reactant complex of the gas-phase protolysis AlH(CH3)2 + CH3C(O)OH → AlH(CH3C(O)O)(CH3) + CH4, 2S+1 = 1 by ωB97X-D3(BJ) → d(Al–C) for the bond broken by the reaction 2.01 angstrom, MBO of the Al–C bond that breaks in the reaction 0.91, d(H–O) for the bond broken by the reaction 1.00 angstrom, MBO of the H–O bond that breaks in the reaction 0.87, Al–O separation for the bond created by the reaction 1.97 angstrom, Al-O Mayer bond order (bond formed by the reaction) 0.49
CuAl2 (I4/mcm), unsupported (101) film with a thickness of 0.75 nm, made, 12-atomic-layer slab, Al-terminated on both sides, unrelaxed spacing of 0.34 Å to the subsurface Cu layer, ordered Cl adlayer of 4.3 atoms/nm² on the top surface by RPBE on rescaled r²SCAN geometries (remark: this method missed its lab check on elements' work functions) → mean work function φ (upper and lower surfaces) 4.54 eV
In-Ga-Zn oxide (amorphous, 3:1:1 metal atomic ratio), In atom (bonded to 5 O; 3.57 Å from the defect) at interstitial H (charge -1; as H on metal; nearest metals Ga at 1.8 Å, In at 1.9 Å, Zn at 3.0 Å, In at 3.4 Å and In at 3.4 Å) by HSE06 on r²SCAN geometries (remark: such values missed their lab check, which had only other elements; a learned potential made the glass; usually not the lowest form at this charge) → C_Q (e²qQ/h) of ¹¹⁵In -231 MHz
ordered Ga0.5Al0.5Sb (P-4m2), tungsten at an interstitial site (W_i), atomically ordered alloy by DD-RSH-CAM (remark: a lower state may be missing; a charge may not be stable; this method missed its lab check) → highest thermodynamically stable charge state 2 e
hexagonal La2O3, vacancy on the oxygen sublattice paired with a substitutional yttrium impurity at the lanthanum site (V_O–Y_La), charge -1, spin 1/2, on the O site with 6 La at a mean 2.73 Å, about C1 symmetry, nucleus: La with 7 O at 2.31 to 2.77 Å, 3.96 Å from the atom with the most spin by PBEsol on HSE06 geometries (remark: this charge is never the stable one; the defect's images may have set the spin's place) → N↑ − N↓ in the atom's Voronoi cell 0.009 electrons
amorphous In-Zn oxide (In:Zn = 2:1), In atom (bonded to 6 O; 3.73 Å from the defect) at interstitial H (charge -1; as a hydroxyl; nearest metals Zn at 2.4 Å, In at 2.5 Å, Zn at 2.6 Å, In at 2.8 Å and In at 3.1 Å) by HSE06 on r²SCAN geometries (remark: such values missed their lab check, which had only other elements; a learned potential made the glass; metals trap two of the electrons, and in HSE06 such forms are almost never as stable as charge +1; includes a lasting rearrangement of the glass) → C_Q (e²qQ/h) of ¹¹⁵In 111 MHz
amorphous HfO2/amorphous SiO2 heterostructure, Hf atom (bonded to 7 O at 1.96 to 2.40 Å; bonded to the added O; 0.1 Å into the amorphous SiO2 from the interface) at interstitial O (charge -2; 1.4 Å into the amorphous SiO2 from the interface) in a stack by PBEsol ΔSCF on HSE06 geometries (remark: atoms' shifts narrowly missed their lab check; one small model of the interface; includes a wider rearrangement of the stack; the frozen core made Hf's shifts 21% too large in test molecules; includes this model's interface dipole) → Hf 4f chemical shift from the average binding energy in the bulk-like region of the amorphous HfO2 in the absence of the defect 0.11 eV, Hf 4f initial-state shift with respect to the average binding energy in the interior of the amorphous HfO2 without the defect -0.10 eV, final-state contribution to the Hf 4f core-level shift relative to the mean line inside defect-free amorphous HfO2 0.21 eV
α-cristobalite SiO2(101) with 4.9 Q³ silanols/nm², Zn atom (bonded to 2 O of the surface) of the adsorbed product of the step O-ZnCl* + H → O-Zn* + HCl (earlier: ZnCl2 binds at O-H and loses Cl as HCl), areal coverage of 0.61 per square nanometer by r²SCAN ΔSCF on r²SCAN+rVV10 geometries (remark: its lab check passed, but had no case like this; its calibration, in a metal, may not carry over; the product may have lower forms; about the mean of a spin-split line) → BE(Zn 2p3/2) relative to E_vac of the surface prior to adsorption (single-line experimental calibration) 1028.60 eV
isolated Ag adatom at the A-type step (square microfacet) of Ti(0001) by r²SCAN+rVV10 (remark: this method missed its lab check on metal adatoms) → E_ads at the step foot (vs. free atom, negative = bound) -3.618 eV
Mo(PF3)6 adsorbed on the I-precovered (3.6 nm⁻²), Si-terminated (112) surface of tetragonal MoSi2, lateral cell area: 1.65 nm² by optB88-vdW//rev-vdW-DF2 (remark: the same calculation in rev-vdW-DF2 missed its lab check on clean surfaces) → adsorption energy, with more negative values meaning stronger binding -0.92 eV, change in adsorption energy relative to the clean surface (positive = weaker binding) -0.18 eV
Cl-covered Au(100) at a coverage of 5.9 Cl atoms/nm², starting from the clean surface, A = 1.34 nm² per surface cell by r²SCAN+rVV10 → mean net atomic charge (Bader) of added Cl with 2 Au neighbours -0.38 e, mean length of the Cl-Au bonds formed by added Cl with Au coordination number 2 2.463 angstrom
Ni3Si (Pm-3m), Ge dissolved, Δμi ≤ 0 and vacancy E_f ≥ 0 as the only bounds on the rich limits, no limits from other compounds by r2SCAN meta-GGA (remark: not checked against measurements) → activation energy for interstitial diffusion at equilibrium under Ni-rich conditions, referenced to the most stable site 5.66 eV, activation energy for interstitial diffusion at equilibrium under Si-rich conditions, referenced to the most stable site 4.59 eV
hydroxylated (-111) surface of monoclinic HfO2 with 2.3 terminal OH/nm² and 2.3 bridging OH/nm², band of the bend of OH bonded to three Hf (mixed with the antisymmetric Mo-O stretch of O bonded to Hf and Mo; motion of the slab's own bonds; the lower in wavenumber of 2 such; one mode per cell) at the reacting site after the step O-H* + O-MoO2Cl* → (O)2MoO2* + HCl (earlier: MoO2Cl2 binds at O-H and loses Cl as HCl), A_cell = 1.3 nm² by r²SCAN+rVV10 (remark: other bonds also changed, which the equation doesn't show; the product may have lower forms; less sure, as it couples to atoms that were held) → relative contribution of the named vibration to the band 34 %
α-quartz GeO2 (P3121), substitutional hafnium impurity at the germanium site paired with a substitutional hafnium impurity at the germanium site (Hf_Ge–Hf_Ge), charge +1, spin 1/2, about C1 symmetry, nucleus: Ge with 4 O at 1.73 to 1.74 Å, 3.36 Å from the atom with the most spin by DD-PBE0 on HSE06 geometries (remark: a lower, rearranged state exists; the isotropic part lacks core polarization) → isotropic component of the germanium-73 hyperfine tensor 0.58 MHz, ⁷³Ge axial hyperfine parameter b (defined by A∥ = a + 2b) -0.07 MHz
monoclinic Ga2O3, substitutional iron impurity at the gallium site paired with a substitutional aluminum impurity at the gallium site (Fe_Ga–Al_Ga), charge +1, spin 2, on the Ga site with 6 O at a mean 2.00 Å and the Ga site with 6 O at a mean 2.00 Å, about C1 symmetry, nucleus: O with 1 Fe at 1.86 Å, 1 Ga at 1.90 Å and 1 Al at 1.99 Å, 1.86 Å from the atom with the most spin by DD-PBE0 on HSE06 geometries (remark: the ground state is unsure) → ¹⁷O isotropic hyperfine coupling constant -7.69 MHz, electron–nuclear dipolar coupling constant T for ¹⁷O (A∥ = A_iso + 2T) 3.50 MHz, N↑ − N↓ in the atom's Voronoi cell 0.039 electrons
near-interface Ge vacancy, HfO2/SiO2 on (001) Si0.75Ge0.25 strained to the Si lattice, IF 4, lower (001) Si0.75Ge0.25 face against SiO2, depth 7.3 Å in Si0.75Ge0.25, NN: 1 Ge, 3 Si by TASK (remark: one site in one model; one charge is only metastable; a nearby site is lower; a lower state of another sort isn't counted; the defect moves or rebonds away from this site; not converged with the cell's size; the same calculation in HSE06 missed its lab check) → (+1/0) charge transition level above the VBM of Si0.75Ge0.25 -0.26 eV